r²SCAN+rVV10 gives CsSbH (C2/m, monoclinic) a ρ of 3.50 g cm⁻³, an E_compound − E_competing phases of 121 meV per atom and a cohesive energy of the solid of 2.26 eV atom⁻¹.
r²SCAN0 predicts that Y3ScO6 (R-3) has a net magnetic moment μ of 0.0 Bohr magnetons per atom.
r²SCAN gives SrO3 (Aea2, orthorhombic) a calculated minimum vertical gap between the valence and conduction bands of 2.88 eV.
r²SCAN predicts that TiGe2O6 (Pnnm, orthorhombic) has an ion-clamped dielectric constant of 4.94, a lowest optical phonon frequency at Γ of 94 cm⁻¹, a top of the phonon spectrum at Γ with the LO–TO correction applied of 836 cm⁻¹, a lowest polar transverse optical phonon frequency ωTO of 113 cm⁻¹ and a zero-frequency birefringence of 3.98.
r²SCAN predicts that the (102) face of YCoC (P4_2/mmc, tetragonal) has an E_vac − EF of 3.6 eV.
r²SCAN+DMFT at 600 K with no U on the anions, paramagnetic gives Ni4ScIn6SnO16 (P2/m, monoclinic) (double counting: following, bands: r2scan, kelvin: 600, wavelength: 5000) a lowest plasmon energy (DMFT, best-conducting or mean polarization) of 1.10 eV.
r²SCAN+rVV10 gives RbPrZnS3 (Cmcm, orthorhombic) a ρ of 3.97 g cm⁻³ and an E_compound − E_competing phases of 31 meV per atom.
r²SCAN predicts that CaPt3O6 (Cmmm, orthorhombic) (temperature: 300) has a lattice contribution to the thermal conductivity at room temperature, maximized over direction (Boltzmann equation, r2SCAN functional) of 50.31 W/mK, a mean κ_lat at room temperature with no phonon–isotope scattering (r2SCAN phonon BTE) of 43.24 W/mK, a four-phonon contribution to the total scattering rate of heat-carrying phonons at room temperature (BTE, r2SCAN) of 4.5 %, a phonon mean free path at 50% cumulative lattice thermal conductivity at room temperature (BTE, r2SCAN) of 166.0 nm, an aa component of the lattice thermal conductivity tensor at room temperature (BTE with r2SCAN force constants) of 42.26 W/mK and a lattice contribution to the thermal conductivity along b at room temperature (Boltzmann transport, r2SCAN meta-GGA) of 35.38 W/mK.
r²SCAN+rVV10 gives RbErMgBr6 (P312, trigonal) a B0 of 16 GPa.
r²SCAN predicts that Be2GaC (P-3m1, trigonal) has a formation energy per atom of 0.0 eV atom⁻¹.
r²SCAN+rVV10 predicts that WMoS4 (P-6m2, hexagonal) has a volume per atom of 18 Å³ per atom.
r²SCAN+rVV10 predicts that Al2WSiON4 (P63mc) has a volume per atom of 10 Å³ per atom.